According to rVV10, the (100) surface of CaRh2GeP in I4mm (4.0 Å film) (remark: doubtful: it includes the strain energy of another functional's geometry) has a γ_surf of 1.36 J/m^2. At the PET-OMat-S (machine-learned potential) level, Zr3PAs in Cmcm shows a ΔHf of -0.99 eV atom⁻¹. At the DFT (PBEsol) level, the (10-10) face of Zr6CuTe2 in P-62m (6.6 Å film) shows an E_vac − EF of 3.63 eV. At the DFT (PBEsol) level, a neutral niobium-on-titanium antisite defect (site 2 of 2) in Ti4NbMo3C4 in R3m (24-atom cell) shows an electronic density of states near the Fermi level (within about 0.4 eV) of 0.771 states/eV per atom.